Crystal; System; Method; Remark; Result
vitreous SiO₂; one NH3 molecule, at one cell's lowest site, centred 2.48 Å from the nearest atom of the undisturbed glass, closest contact N to Si 2.02 Å, at rest; r²SCAN+rVV10; a learned potential made the glass; "7th highest harmonic frequency from the guest-only partial Hessian 770 cm⁻¹; 8th highest harmonic frequency from the guest-only partial Hessian 750 cm⁻¹; 9th highest harmonic frequency from the guest-only partial Hessian 370 cm⁻¹; 10th highest harmonic frequency from the guest-only partial Hessian 230 cm⁻¹; 11th highest harmonic frequency from the guest-only partial Hessian 190 cm⁻¹; 12th highest harmonic frequency from the guest-only partial Hessian 180 cm⁻¹"
amorphous organosilicate dielectric (SiCOH) averaging 0.67 methyl groups per silicon atom (simulated as Si₂₇C₁₈O₄₅H₅₄); one N2 molecule, at one cell's bottleneck, centred 1.9 Å from the nearest atom of the undisturbed glass, closest contact N to H 2.29 Å, at the transition state; r²SCAN+rVV10; the glass is a bond-switching model; "harmonic vibrational frequency of the guest's highest mode with the glass atoms frozen 2490 cm⁻¹; 2nd highest guest harmonic frequency in the frozen-host approximation 200 cm⁻¹; harmonic vibrational frequency of the guest's 3rd highest mode with the glass atoms frozen 180 cm⁻¹; 4th highest harmonic frequency from the guest-only partial Hessian 140 cm⁻¹; 5th highest harmonic frequency from the guest-only partial Hessian 130 cm⁻¹"
Si₃₂C₁₆O₄₈H₃₂ model of organosilicate glass (SiCOH) in which one bridge in four is CH₂; one HCl molecule, at one cell's bottleneck, centred 1.45 Å from the nearest atom of the undisturbed glass, closest contact H to O 1.93 Å, at the transition state; r²SCAN+rVV10; "the glass is a bond-switching model; what the saddle joins is unconfirmed; a lower path may be missing; the top is approximate, as no saddle converged"; "harmonic vibrational frequency of the guest's highest mode with the glass atoms frozen 2720 cm⁻¹; 2nd highest guest harmonic frequency in the frozen-host approximation 550 cm⁻¹; harmonic vibrational frequency of the guest's 3rd highest mode with the glass atoms frozen 280 cm⁻¹; 4th highest harmonic frequency from the guest-only partial Hessian 200 cm⁻¹; 5th highest harmonic frequency from the guest-only partial Hessian 170 cm⁻¹"
vitreous Al₂SiO₅; one H2O molecule, at one cell's lowest site, centred 1.87 Å from the nearest atom of the undisturbed glass, closest contact H to O 1.39 Å, at rest; r²SCAN+rVV10; "a learned potential made the glass; for the intact gas, which may also react with the glass"; "harmonic vibrational frequency of the guest's highest mode with the glass atoms frozen 2980 cm⁻¹; 2nd highest guest harmonic frequency in the frozen-host approximation 2030 cm⁻¹; harmonic vibrational frequency of the guest's 3rd highest mode with the glass atoms frozen 1600 cm⁻¹; 4th highest harmonic frequency from the guest-only partial Hessian 1260 cm⁻¹; 5th highest harmonic frequency from the guest-only partial Hessian 1160 cm⁻¹; 6th highest harmonic frequency from the guest-only partial Hessian 860 cm⁻¹"
a-SiN:H with 20 at.% H (Si₄₄N₆₂H₂₆ model); one CH4 molecule, at one cell's bottleneck, in a ring of 9 Si and 9 N atoms, centred 1.72 Å from the nearest atom of the undisturbed glass, closest contact H to H 1.74 Å, at the transition state; r²SCAN+rVV10; the glass is a bond-switching model; "13th highest harmonic frequency from the guest-only partial Hessian 380 cm⁻¹; 14th highest harmonic frequency from the guest-only partial Hessian 270 cm⁻¹"
vitreous GeS₂; one H2 molecule, at one cell's lowest site, centred 3.29 Å from the nearest atom of the undisturbed glass, closest contact H to S 3.15 Å, at rest; r²SCAN+rVV10; a learned potential made the glass; "harmonic vibrational frequency of the guest's highest mode with the glass atoms frozen 4320 cm⁻¹; 2nd highest guest harmonic frequency in the frozen-host approximation 300 cm⁻¹; harmonic vibrational frequency of the guest's 3rd highest mode with the glass atoms frozen 210 cm⁻¹; 4th highest harmonic frequency from the guest-only partial Hessian 190 cm⁻¹; 5th highest harmonic frequency from the guest-only partial Hessian 140 cm⁻¹; 6th highest harmonic frequency from the guest-only partial Hessian 120 cm⁻¹"
amorphous SiOCN with 11% H (modelled as Si40O40N18C10H14); one Cl2 molecule, at one cell's lowest site, centred 3.14 Å from the nearest atom of the undisturbed glass, closest contact Cl to N 2.52 Å, at rest; r²SCAN+rVV10; "the glass is a bond-switching model; for the intact gas, which may also react with the glass"; "harmonic vibrational frequency of the guest's highest mode with the glass atoms frozen 410 cm⁻¹; 2nd highest guest harmonic frequency in the frozen-host approximation 150 cm⁻¹; harmonic vibrational frequency of the guest's 3rd highest mode with the glass atoms frozen 130 cm⁻¹; 4th highest harmonic frequency from the guest-only partial Hessian 100 cm⁻¹; 5th highest harmonic frequency from the guest-only partial Hessian 60 cm⁻¹; 6th highest harmonic frequency from the guest-only partial Hessian 50 cm⁻¹"
amorphous hydrogenated silicon carbonitride (a-SiCN:H) containing 39 at.% hydrogen (Si₃₆N₂₂C₂₈H₅₄ model); one Ne atom, at one cell's bottleneck, in a ring of 12 Si, 5 C and 7 N atoms, centred 1.75 Å from the nearest atom of the undisturbed glass, closest contact Ne to H 2.01 Å, at the transition state; r²SCAN+rVV10; the glass is a bond-switching model; "harmonic vibrational frequency of the guest's highest mode with the glass atoms frozen 330 cm⁻¹; 2nd highest guest harmonic frequency in the frozen-host approximation 140 cm⁻¹"
borophosphosilicate glass with three B and two P to 14 Si (modelled as Si28B6P4O75); one Kr atom, at one cell's bottleneck, in a ring of 7 Si, 1 B, 3 P and 11 O atoms, centred 2.3 Å from the nearest atom of the undisturbed glass, closest contact Kr to O 2.76 Å, at the transition state; r²SCAN+rVV10; the glass is a bond-switching model; "harmonic vibrational frequency of the guest's highest mode with the glass atoms frozen 170 cm⁻¹; 2nd highest guest harmonic frequency in the frozen-host approximation 80 cm⁻¹"
organosilicate glass (SiCOH) with one methyl group to each Si (modelled as Si22C22O33H66); one H2 molecule, at one cell's lowest site, centred 2.7 Å from the nearest atom of the undisturbed glass, closest contact H to H 2.54 Å, at rest; r²SCAN+rVV10; the glass is a bond-switching model; "harmonic vibrational frequency of the guest's highest mode with the glass atoms frozen 4360 cm⁻¹; 2nd highest guest harmonic frequency in the frozen-host approximation 240 cm⁻¹; harmonic vibrational frequency of the guest's 3rd highest mode with the glass atoms frozen 200 cm⁻¹; 4th highest harmonic frequency from the guest-only partial Hessian 200 cm⁻¹; 5th highest harmonic frequency from the guest-only partial Hessian 120 cm⁻¹"
OSG (SiCOH) with one methyl group per three Si atoms (modeled as Si₃₀C₁₀O₅₅H₃₀); one He atom, at one cell's bottleneck, centred 1.97 Å from the nearest atom of the undisturbed glass, closest contact He to H 2.14 Å, at the transition state; r²SCAN+rVV10; "the glass is a bond-switching model; what the saddle joins is unconfirmed; the top is approximate, as no saddle converged"; "harmonic vibrational frequency of the guest's highest mode with the glass atoms frozen 340 cm⁻¹; 2nd highest guest harmonic frequency in the frozen-host approximation 200 cm⁻¹"
SiBCN glass (H atomic fraction 8%, model stoichiometry Si₂₈B₂₄N₅₄C₈H₁₀); one triplet O2 molecule, at one cell's bottleneck, in a ring of 5 Si, 4 B, 1 C and 8 N atoms, centred 1.67 Å from the nearest atom of the undisturbed glass, closest contact O to H 1.85 Å, at the transition state; r²SCAN+rVV10; "the glass is a bond-switching model; the search can miss sites where the gas takes an electron or reacts; for the intact gas, which may also react with the glass; another electronic state may be lower"; "harmonic vibrational frequency of the guest's highest mode with the glass atoms frozen 1430 cm⁻¹; 2nd highest guest harmonic frequency in the frozen-host approximation 250 cm⁻¹; harmonic vibrational frequency of the guest's 3rd highest mode with the glass atoms frozen 200 cm⁻¹; 4th highest harmonic frequency from the guest-only partial Hessian 120 cm⁻¹; 5th highest harmonic frequency from the guest-only partial Hessian 80 cm⁻¹"
vitreous Si₃N₄; one H2 molecule, at one cell's bottleneck, centred 1.76 Å from the nearest atom of the undisturbed glass, closest contact H to N 1.89 Å, at the transition state; r²SCAN+rVV10; "a learned potential made the glass; for the intact gas, which may also react with the glass; the gas reacts beyond the saddle"; "harmonic vibrational frequency of the guest's highest mode with the glass atoms frozen 4210 cm⁻¹; 2nd highest guest harmonic frequency in the frozen-host approximation 1380 cm⁻¹; harmonic vibrational frequency of the guest's 3rd highest mode with the glass atoms frozen 1190 cm⁻¹; 4th highest harmonic frequency from the guest-only partial Hessian 1010 cm⁻¹; 5th highest harmonic frequency from the guest-only partial Hessian 830 cm⁻¹"
H-free amorphous silicon oxycarbide with 9 at.% C (Si₄₂C₁₀O₆₄ model); one HF molecule, at one cell's lowest site, centred 2.51 Å from the nearest atom of the undisturbed glass, closest contact H to O 1.59 Å, at rest; r²SCAN+rVV10; "the glass is a bond-switching model; for the intact gas, which may also react with the glass"; "harmonic vibrational frequency of the guest's highest mode with the glass atoms frozen 3280 cm⁻¹; 2nd highest guest harmonic frequency in the frozen-host approximation 930 cm⁻¹; harmonic vibrational frequency of the guest's 3rd highest mode with the glass atoms frozen 740 cm⁻¹; 4th highest harmonic frequency from the guest-only partial Hessian 220 cm⁻¹; 5th highest harmonic frequency from the guest-only partial Hessian 120 cm⁻¹; 6th highest harmonic frequency from the guest-only partial Hessian 100 cm⁻¹"
amorphous Si2N2O; one H2O molecule, at one cell's lowest site, centred 2.35 Å from the nearest atom of the undisturbed glass, closest contact H to O 1.79 Å, at rest; r²SCAN+rVV10; "a learned potential made the glass; for the intact gas, which may also react with the glass"; "harmonic vibrational frequency of the guest's highest mode with the glass atoms frozen 3580 cm⁻¹; 2nd highest guest harmonic frequency in the frozen-host approximation 3350 cm⁻¹; harmonic vibrational frequency of the guest's 3rd highest mode with the glass atoms frozen 1540 cm⁻¹; 4th highest harmonic frequency from the guest-only partial Hessian 890 cm⁻¹; 5th highest harmonic frequency from the guest-only partial Hessian 730 cm⁻¹; 6th highest harmonic frequency from the guest-only partial Hessian 490 cm⁻¹"
hydrogenated amorphous silicon carbonitride (SiCN:H) with 21% H (modelled as Si46N32C26H28); one H2O molecule, at one cell's bottleneck, in a ring of 4 Si, 3 C and 1 N atoms, centred 1.4 Å from the nearest atom of the undisturbed glass, closest contact H to C 1.51 Å, at the transition state; r²SCAN+rVV10; "the glass is a bond-switching model; for the intact gas, which may also react with the glass; a lower path may be missing"; "harmonic vibrational frequency of the guest's highest mode with the glass atoms frozen 3000 cm⁻¹; 2nd highest guest harmonic frequency in the frozen-host approximation 2400 cm⁻¹; harmonic vibrational frequency of the guest's 3rd highest mode with the glass atoms frozen 1610 cm⁻¹; 4th highest harmonic frequency from the guest-only partial Hessian 1180 cm⁻¹; 5th highest harmonic frequency from the guest-only partial Hessian 1010 cm⁻¹; 6th highest harmonic frequency from the guest-only partial Hessian 910 cm⁻¹"